Task: estimate the r2SCAN meta-GGA result for ZrN [Fm-3m] ((111) biaxial tension, equal in-plane strains, zero out-of-plane normal stress) (remark: past the first instability in r2SCAN).
Answer: d(Zr–N) of the most stretched bond at biaxial strain ε = 12% 2.424 Å, d(Zr–N) of the most stretched bond at biaxial strain ε = 14% 2.447 Å, d(Zr–N) of the most stretched bond at biaxial strain ε = 16% 2.468 Å, d(Zr–N) of the most stretched bond at biaxial strain ε = 17.2% 2.479 Å, d(Zr–N) of the most stretched bond at biaxial strain ε = 18% 2.485 Å and d(Zr–N) of the most stretched bond at biaxial strain ε = 19% 2.488 Å